Simulation summary

periclase (MgO), vanadium incorporated on the Mg sublattice, charge +2, spin 1/2, about D4h symmetry; DD-PBE0 on HSE06 geometries; total magnesium spin population 0.00 electrons; total oxygen spin population 0.03 electrons; total vanadium spin population 0.97 electrons